Simulation summary

When ZnPtY₂ (space group P2₁/m) is calculated with r2SCAN, the magnetic moment is 0.00 μB per atom.

We ran r2SCAN on In31RuO32 (space group I4mm) (remark: the magnetic order is undecided) and found that its magnetic moment is 0.02 μB per atom.